DFT results

compound & case & functional & remark & hafnium 4f7/2 core-electron binding energy shift (ΔCEBE) from the same level in the substrate [eV] \\
\hline
hydroxylated monoclinic HfO2(-111), with 2.3 terminal OH and 2.3 bridging OH per nm² & Hf atom (in C8H19HfO3; bonded to 3 O, and to 2 O of the surface) of the adsorbed product of the step O-Hf(OtBu)3* + H2O → O-Hf(OH)(OtBu)2* + tBuOH (earlier: Hf(OtBu)4 binds at O-H and loses OtBu as tBuOH), coverage 0.76 per nm² & HSE06 ΔSCF on r2SCAN+rVV10 geometries & its lab check passed, but had no case like this; the product may have lower forms; less sure for a transition metal in a compound & 0.07 \\